Simulation summary

## (101) surface of α-cristobalite SiO<sub>2</sub> with a single-silanol density of 4.9 nm⁻², Al atom (in C4H10AlO4; bonded to O and C, and to 2 O of the surface) of the adsorbed product of the step O-AlMe(OiPr)* + O3 → O-AlMe(OCMe2-OOOH)* (earlier: AlMe2(OiPr) monomer binds at O-H and loses Me as CH4), adsorbed at an areal density of 0.61/nm²
r²SCAN ΔSCF on r²SCAN+rVV10 geometries results
remark: not checked against measurements; the product may have lower forms
core-level Al 2p3/2 binding-energy shift (relative to Al bonded to O and 2 C in gaseous AlMe2(OiPr)): 0.11 eV
initial-state part of the Al 2p3/2 shift (relative to Al bonded to O and 2 C in gaseous AlMe2(OiPr)): 0.71 eV
final-state (screening) part of the Al 2p3/2 shift (relative to Al bonded to O and 2 C in gaseous AlMe2(OiPr)): -0.60 eV

## bare AlN (10-10) substrate, surface Al atom (bonded to 3 N, and to O of the adsorbate; 0.1 Å above the adsorbate-free surface's top heavy atom) beside intact adsorbed CO2, adsorbed at an areal density of 1.08/nm²
r²SCAN ΔSCF on r²SCAN+rVV10 geometries results
remark: its lab check passed, but had no case like this
core-level Al 2p3/2 binding-energy shift (relative to the substrate's own line): 0.88 eV
initial-state part of the Al 2p3/2 shift (relative to the substrate's own line): 0.61 eV
final-state (screening) part of the Al 2p3/2 shift (relative to the substrate's own line): 0.27 eV

## bare alpha-Al<sub>2</sub>O<sub>3</sub> (0001), surface Al atom (bonded to 3 O and H; 0.2 Å above the adsorbate-free surface's top heavy atom) beside reacted SiHMe3 (split into C2H7Si (on Al and O) and CH3 (on Al)), adsorbed at an areal density of 0.73/nm²
r²SCAN ΔSCF on r²SCAN+rVV10 geometries results
remark: its lab check passed, but had no case like this; other products may be lower
core-level Al 2p3/2 binding-energy shift (relative to the substrate's own line): 0.04 eV
initial-state part of the Al 2p3/2 shift (relative to the substrate's own line): -0.19 eV
final-state (screening) part of the Al 2p3/2 shift (relative to the substrate's own line): 0.23 eV

## bare NiAl (110) substrate, surface Al atom (bonded to 6 Ni and 4 Al, and to I of the adsorbate; 0.1 Å above the adsorbate-free surface's top heavy atom; one of 2 alike) beside intact adsorbed TiI4, adsorbed at an areal density of 1.08/nm²
PBEsol ΔSCF on r²SCAN+rVV10 geometries results
remark: its lab check passed, but had no case like this; at best metastable, as a reacted form is lower
core-level Al 2p3/2 binding-energy shift (relative to the substrate's own line): 0.29 eV

## bare RuAl (110) substrate, surface Al atom (bonded to 6 Ru and 3 Al, and to C and Co of the adsorbate; 0.1 Å below the adsorbate-free surface's top heavy atom) beside reacted Co(CO)3(NO) (split into C2CoNO3 (on Al and Ru) and CO (on Ru)), adsorbed at an areal density of 1.00/nm²
RPBE ΔSCF on r²SCAN+rVV10 geometries results
remark: its lab check passed, but had no case like this; other products may be lower
core-level Al 2p3/2 binding-energy shift (relative to the substrate's own line): 0.40 eV

## Cu(111) (clean surface), Al atom (in C3H11AlN; bonded to 2 H and N, and to 3 Cu of the surface) of reacted AlH3(NMe3) (split into C3H11AlN (on Cu) and H (on Cu)), adsorbed at an areal density of 1.14/nm²
r²SCAN ΔSCF on r²SCAN+rVV10 geometries results
remark: not checked against measurements; other products may be lower
core-level Al 2p3/2 binding-energy shift (relative to Al bonded to 3 H and N in gaseous AlH3(NMe3), after adding the adsorbate-free surface's work function): -0.65 eV
initial-state part of the Al 2p3/2 shift (relative to Al bonded to 3 H and N in gaseous AlH3(NMe3), after adding the adsorbate-free surface's work function): 2.47 eV
final-state (screening) part of the Al 2p3/2 shift (relative to Al bonded to 3 H and N in gaseous AlH3(NMe3), after adding the adsorbate-free surface's work function): -3.12 eV

## Ir(111), with a quarter layer of O in fcc hollows (2×2), Al atom (in C4H10Al; bonded to 2 C, and to O and 2 Ir of the surface) of reacted AlEt3 (split into C4H10Al (on Ir and O) and C2H5 (on O)), coverage 0.98 per nm²
PBEsol ΔSCF on r²SCAN+rVV10 geometries results
remark: not checked against measurements; other products may be lower
core-level Al 2p3/2 binding-energy shift (relative to Al bonded to 3 C in gaseous AlEt3, after adding the adsorbate-free surface's work function): -0.46 eV

## bare m-HfO<sub>2</sub>(001) surface, Al atom (in C2H6Al; bonded to 2 C, and to 2 O of the surface) of reacted AlMe3 (split into C2H6Al (on Hf and O) and CH3 (on Hf)), adsorbed at an areal density of 0.95/nm²
r²SCAN ΔSCF on r²SCAN+rVV10 geometries results
remark: not checked against measurements; the surface is metastable, as it has a lower form; other products may be lower
core-level Al 2p3/2 binding-energy shift (relative to Al bonded to 3 C in gaseous AlMe3): -0.51 eV
initial-state part of the Al 2p3/2 shift (relative to Al bonded to 3 C in gaseous AlMe3): 0.85 eV
final-state (screening) part of the Al 2p3/2 shift (relative to Al bonded to 3 C in gaseous AlMe3): -1.36 eV

## Rh(111) (clean surface), Al atom (in AlCl2; bonded to 2 Cl, and to 3 Rh of the surface) of reacted AlCl3 (split into AlCl2 (on Rh) and Cl (on Rh)), adsorbed at an areal density of 1.01/nm²
RPBE ΔSCF on r²SCAN+rVV10 geometries results
remark: not checked against measurements; other products may be lower
core-level Al 2p3/2 binding-energy shift (relative to Al bonded to 3 Cl in gaseous AlCl3, after adding the adsorbate-free surface's work function): -4.21 eV